Calculated properties

Task: estimate the TASK on r2SCAN geometries result for α-Ga2O3 (R-3c) with Hf at 3.12% of the Ga positions and a dopant density of 1.3 × 10²¹ /cm³ (neutral dopants in a periodic supercell, undoped r2SCAN lattice parameters, without SOC) (remark: the same calculation in HSE06 missed its lab check).
Answer: Fermi level position above the VBM 5.846 eV, m*_opt (electrons) 0.458 mₑ and intraband plasma frequency 1.97 eV

Q: What does TASK on r2SCAN geometries give for InN (space group P63mc) doped with 2.0×10²¹ cm⁻³ Se (6.25% of the N sublattice) (neutral dopants in a periodic supercell, undoped r2SCAN lattice parameters, without SOC) (remark: the same calculation in HSE06 missed its lab check)?
A: The Fermi level position above the VBM is 2.546 eV, the doping-induced increase in optical bandgap is 2.234 eV, the m*_opt (electrons) is 0.532 mₑ and the intraband plasma frequency is 2.28 eV.

Task: estimate the r2SCAN result for MgZnO2 (Pmc21) with In on 6.25% of the Zn sites (1.3×10²¹ cm⁻³) (ordered alloy, periodic array of neutral dopants, at the undoped r2SCAN lattice, no spin-orbit coupling) (remark: the same calculation in HSE06 missed its lab check).
Answer: Fermi level position above the VBM 3.471 eV, doping-induced increase in optical bandgap 0.826 eV, m*_opt (electrons) 0.521 mₑ and intraband plasma frequency 1.87 eV

Task: estimate the TASK on r2SCAN geometries result for anatase TiO2 (I41/amd) with a 6.25% Sb fraction on the Ti sublattice (1.8×10²¹ cm⁻³) (neutral dopants in a periodic supercell, undoped r2SCAN lattice parameters, without SOC) (remark: the same calculation in HSE06 missed its lab check; the Fermi level is uncertain).
Answer: Fermi level position above the VBM 3.669 eV

Task: estimate the HSE06 on r2SCAN geometries result for MgZnO2 (Pmc2₁) with 6.25% Cl substitution for O (2.6×10²¹ cm⁻³) (ordered alloy, periodic array of neutral dopants, site beside 2 Mg and 2 Zn, at the undoped r2SCAN lattice, site symmetry m, no spin-orbit coupling) (remark: this method missed its lab check; another form is close in energy, and other methods may prefer it).
Answer: Fermi level position above the VBM 5.416 eV, doping-induced increase in optical bandgap 1.600 eV, m*_opt (electrons) 0.550 mₑ and intraband plasma frequency 2.58 eV

Q: What does TASK on r2SCAN geometries give for crystalline InGaZnO4 (R3m) at a substitutional Re doping level of 1.4×10²¹/cm³ (In-site fraction 11.1%) (crystalline, Ga and Zn in distinct layers, ordered neutral dopants, lattice constants fixed at pristine r2SCAN values, SOC neglected) (remark: the same calculation in HSE06 missed its lab check)?
A: The Fermi level position above the VBM is 3.846 eV, the doping-induced increase in optical bandgap is 1.191 eV, the m*_opt (electrons) is 0.532 mₑ and the intraband plasma frequency is 1.88 eV.

Q: What does TASK on r2SCAN geometries give for Cl-substituted α-Ga2O3 (R-3c, 1.04% Cl on the O site, 6.5×10²⁰ cm⁻³) (neutral dopants in a periodic supercell, undoped r2SCAN lattice parameters, without SOC) (remark: the same calculation in HSE06 missed its lab check)?
A: The Fermi level position above the VBM is 5.396 eV, the m*_opt (electrons) is 0.389 mₑ and the intraband plasma frequency is 1.52 eV.

Task: estimate the TASK on r2SCAN geometries result for R3m InGaZnO4 with La substituted for 6.25% of the Zn atoms (7.7×10²⁰ cm⁻³) (crystalline, Ga and Zn in distinct layers, ordered neutral dopants, lattice constants fixed at pristine r2SCAN values, SOC neglected) (remark: the same calculation in HSE06 missed its lab check).
Answer: Fermi level position above the VBM 3.651 eV, doping-induced increase in optical bandgap 0.983 eV, m*_opt (electrons) 0.405 mₑ and intraband plasma frequency 1.62 eV

Task: estimate the HSE06 on r2SCAN geometries result for BP (F-43m) with C on 1.56% of the B sites (6.7×10²⁰ cm⁻³) (periodic array of neutral dopants, at the undoped r2SCAN lattice, no spin-orbit coupling) (remark: this method missed its lab check; the Fermi level is uncertain).
Answer: Fermi level position above the VBM 2.033 eV

Task: estimate the r2SCAN result for R3m InGaZnO4 with Si substituted for 4% of the Zn atoms (4.9×10²⁰ cm⁻³) (Ga/Zn layer-ordered crystal, periodic neutral dopants on Cs sites, pristine r2SCAN cell, no SOC) (remark: the same calculation in HSE06 missed its lab check).
Answer: Fermi level position above the VBM 2.839 eV, doping-induced increase in optical bandgap 1.096 eV, m*_opt (electrons) 0.419 mₑ and intraband plasma frequency 1.80 eV

Q: What does TASK on r2SCAN geometries give for antimony-doped rutile GeO2 (P42/mnm), 4.17% Ge-site substitution, 1.5×10²¹ cm⁻³ (neutral dopants in a periodic supercell, undoped r2SCAN lattice parameters, without SOC) (remark: the same calculation in HSE06 missed its lab check; the Fermi level is uncertain)?
A: The Fermi level position above the VBM is 4.471 eV and the doping-induced increase in optical bandgap is 1.328 eV.

Task: estimate the r2SCAN result for Si_Zn-doped Zn2SnO4 (P4122) at 3.12% Zn-site occupancy, 7.7×10²⁰ cm⁻³ (ordered neutral dopants, site CN = 4 (O neighbors), undoped-host lattice (r2SCAN), site sym. 2, w/o SOC) (remark: the same calculation in HSE06 missed its lab check; another form is close in energy, and other methods may prefer it).
Answer: Fermi level position above the VBM 3.278 eV, doping-induced increase in optical bandgap 1.266 eV, m*_opt (electrons) 0.476 mₑ and intraband plasma frequency 2.11 eV

Q: What does TASK on r2SCAN geometries give for MgZnO2 (space group 26, Pmc2₁) with an Hf concentration of 6.6×10²⁰ cm⁻³ on Mg sites (3.12% of them) (ordered alloy phase, periodic dopants in the neutral charge state, undoped r2SCAN lattice vectors, spin-orbit effects omitted) (remark: the same calculation in HSE06 missed its lab check; the Fermi level is uncertain)?
A: The Fermi level position above the VBM is 4.660 eV and the doping-induced increase in optical bandgap is 0.890 eV.

Q: What does HSE06 on r2SCAN geometries give for MgZnO2 (Pmc2₁) with 12.5% Ce substitution for Zn (2.6×10²¹ cm⁻³) (ordered alloy phase, periodic dopants in the neutral charge state, undoped r2SCAN lattice vectors, spin-orbit effects omitted) (remark: this method missed its lab check)?
A: The Fermi level position above the VBM is 5.353 eV, the doping-induced increase in optical bandgap is 1.535 eV, the m*_opt (electrons) is 0.582 mₑ and the intraband plasma frequency is 2.51 eV.

Q: What does HSE06 on r2SCAN geometries give for ZnSe (F-43m) at a substitutional Al doping level of 6.9×10²⁰ cm⁻³ (Zn-site dopant fraction x = 3.12%) (neutral dopants in a periodic supercell, undoped r2SCAN lattice parameters, without SOC) (remark: this method missed its lab check; the sampled k-points may miss some valleys)?
A: The Fermi level position above the VBM is 3.519 eV, the doping-induced increase in optical bandgap is 1.269 eV, the m*_opt (electrons) is 0.369 mₑ and the intraband plasma frequency is 1.60 eV.

Task: estimate the LAK on r2SCAN geometries result for GaN (space group P63mc) doped with 1.2×10²¹ cm⁻³ Hf (2.78% of the Ga sublattice) (neutral dopants in a periodic supercell, undoped r2SCAN lattice parameters, without SOC) (remark: the same calculation in HSE06 missed its lab check).
Answer: Fermi level position above the VBM 4.026 eV, doping-induced increase in optical bandgap 1.510 eV, m*_opt (electrons) 0.467 mₑ and intraband plasma frequency 1.90 eV

Q: What does HSE06 on r2SCAN geometries give for SnO2 (P42/mnm) with I on 3.12% of the O sites (1.7×10²¹ cm⁻³) (periodic array of neutral dopants, at the undoped r2SCAN lattice, site symmetry m, no spin-orbit coupling) (remark: this method missed its lab check; the host is distorted throughout the cell; another form is close in energy, and other methods may prefer it; the Fermi level is uncertain)?
A: The Fermi level position above the VBM is 4.506 eV and the doping-induced increase in optical bandgap is 1.915 eV.

Q: What does TASK on r2SCAN geometries give for 2H-CdS (P6₃mc) doped with I at 6.25% of the S sites (1.2×10²¹ I per cm³) (ordered doping with neutral centers, lattice parameters constrained to undoped r2SCAN+rVV10 values, excluding spin-orbit coupling) (remark: the same calculation in HSE06 missed its lab check)?
A: The Fermi level position above the VBM is 3.824 eV, the doping-induced increase in optical bandgap is 1.148 eV, the m*_opt (electrons) is 0.532 mₑ and the intraband plasma frequency is 1.80 eV.

Task: estimate the TASK on r2SCAN geometries result for InN (P63mc) with O on 1.39% of the N sites (4.5×10²⁰ cm⁻³) (periodic array of neutral dopants, at the undoped r2SCAN lattice, no spin-orbit coupling) (remark: the same calculation in HSE06 missed its lab check).
Answer: Fermi level position above the VBM 1.720 eV, doping-induced increase in optical bandgap 1.242 eV, m*_opt (electrons) 0.309 mₑ and intraband plasma frequency 1.41 eV

Q: What does TASK on r2SCAN geometries give for anatase TiO2 (I41/amd) with a 3.12% Cl fraction on the O sublattice (1.8×10²¹ cm⁻³) (neutral dopants repeated periodically, r2SCAN lattice constants of the undoped host, site symmetry m (Cs), SOC neglected) (remark: the same calculation in HSE06 missed its lab check; the Fermi level is uncertain)?
A: The Fermi level position above the VBM is 3.621 eV.

Q: What does LAK on r2SCAN geometries give for wurtzite CdS (P63mc) with Cl on 2.78% of the S sites (5.5×10²⁰ cm⁻³) (periodic array of neutral dopants, at the undoped r2SCAN+rVV10 lattice, no spin-orbit coupling) (remark: the same calculation in HSE06 missed its lab check)?
A: The Fermi level position above the VBM is 2.838 eV, the doping-induced increase in optical bandgap is 0.975 eV, the m*_opt (electrons) is 0.387 mₑ and the intraband plasma frequency is 1.41 eV.

Task: estimate the TASK on r2SCAN geometries result for AlP (F-43m) with Sn on 1.56% of the Al sites (3.8×10²⁰ cm⁻³) (periodic array of neutral dopants, at the undoped r2SCAN lattice, no spin-orbit coupling) (remark: the same calculation in HSE06 missed its lab check).
Answer: Fermi level position above the VBM 2.691 eV, m*_opt (electrons) 0.397 mₑ and intraband plasma frequency 1.15 eV

Q: What does HSE06 on r2SCAN geometries give for MgZnO2 (Pmc21) with Nb on 12.5% of the Mg sites (2.6×10²¹ cm⁻³) (ordered alloy, periodic array of neutral dopants, at the undoped r2SCAN lattice, no spin-orbit coupling) (remark: this method missed its lab check)?
A: The Fermi level position above the VBM is 5.292 eV, the doping-induced increase in optical bandgap is 1.464 eV, the m*_opt (electrons) is 0.563 mₑ and the intraband plasma frequency is 2.55 eV.

Q: What does TASK on r2SCAN geometries give for MgZnO2 (space group 26, Pmc2₁) with an Al concentration of 6.6×10²⁰ cm⁻³ on Zn sites (3.12% of them) (ordered alloy phase, periodic dopants in the neutral charge state, undoped r2SCAN lattice vectors, spin-orbit effects omitted) (remark: the same calculation in HSE06 missed its lab check)?
A: The Fermi level position above the VBM is 4.411 eV, the doping-induced increase in optical bandgap is 0.639 eV, the m*_opt (electrons) is 0.458 mₑ and the intraband plasma frequency is 1.41 eV.

Q: What does HSE06 on r2SCAN geometries give for substitutionally Se-doped InAlP2 (P-4m2, 6.25% of P sites, 1.4×10²¹ cm⁻³) (ordered alloy phase, periodic dopants in the neutral charge state, undoped r2SCAN lattice vectors, spin-orbit effects omitted) (remark: this method missed its lab check; the sampled k-points may miss some valleys)?
A: The Fermi level position above the VBM is 2.661 eV, the m*_opt (electrons) is 0.417 mₑ and the intraband plasma frequency is 2.12 eV.

Q: What does LAK on r2SCAN geometries give for Se-substituted cubic BN (F-43m) ([Se] = 2.7×10²¹ cm⁻³, 3.12% of N sites) (neutral dopants in a periodic supercell, undoped r2SCAN lattice parameters, without SOC) (remark: the same calculation in HSE06 missed its lab check; the Fermi level is uncertain)?
A: The Fermi level position above the VBM is 5.706 eV.

Q: What does HSE06 on r2SCAN geometries give for Sn-substituted cubic BN (F-43m) ([Sn] = 5.3×10²¹ cm⁻³, 6.25% of B sites) (neutral dopants in a periodic supercell, undoped r2SCAN lattice parameters, without SOC) (remark: this method missed its lab check; the Fermi level is uncertain)?
A: The Fermi level position above the VBM is 6.375 eV.

Q: What does LAK on r2SCAN geometries give for GaP (F-43m) at a substitutional Sn doping level of 7.7×10²⁰ cm⁻³ (Ga-site dopant fraction x = 3.12%) (neutral dopants in a periodic supercell, undoped r2SCAN lattice parameters, without SOC) (remark: the same calculation in HSE06 missed its lab check; the sampled k-points may miss some valleys)?
A: The Fermi level position above the VBM is 2.410 eV, the m*_opt (electrons) is 0.467 mₑ and the intraband plasma frequency is 1.51 eV.

Q: What does LAK on r2SCAN geometries give for 1.4×10²¹ cm⁻³ Se-doped GaAlAs2 (P-4m2 host, As-site dopant fraction 6.25%) (ordered alloy phase, periodic dopants in the neutral charge state, undoped r2SCAN lattice vectors, spin-orbit effects omitted) (remark: the same calculation in HSE06 missed its lab check; the sampled k-points may miss some valleys)?
A: The Fermi level position above the VBM is 2.299 eV, the doping-induced increase in optical bandgap is 0.366 eV, the m*_opt (electrons) is 0.397 mₑ and the intraband plasma frequency is 2.18 eV.

Q: What does r2SCAN give for Ga_Zn-doped Zn2SnO4 (P4122) at 3.12% Zn-site occupancy, 7.7×10²⁰ cm⁻³ (ordered neutral dopants, site CN = 6 (O neighbors), undoped-host lattice (r2SCAN), site sym. 2, w/o SOC) (remark: the same calculation in HSE06 missed its lab check; another form is close in energy, and other methods may prefer it)?
A: The Fermi level position above the VBM is 2.925 eV, the doping-induced increase in optical bandgap is 0.915 eV, the m*_opt (electrons) is 0.398 mₑ and the intraband plasma frequency is 1.63 eV.

Task: estimate the TASK on r2SCAN geometries result for 3C-SiC (F-43m) with Se on 1.56% of the C sites (7.6×10²⁰ cm⁻³) (periodic array of neutral dopants, at the undoped r2SCAN lattice, no spin-orbit coupling) (remark: the same calculation in HSE06 missed its lab check; the Fermi level is uncertain).
Answer: Fermi level position above the VBM 2.451 eV

Q: What does r2SCAN give for BP (F-43m) at a substitutional Te doping level of 6.7×10²⁰ cm⁻³ (P-site dopant fraction x = 1.56%) (neutral dopants in a periodic supercell, undoped r2SCAN lattice parameters, without SOC) (remark: the same calculation in HSE06 missed its lab check)?
A: The Fermi level position above the VBM is 1.570 eV, the m*_opt (electrons) is 0.378 mₑ and the intraband plasma frequency is 1.56 eV.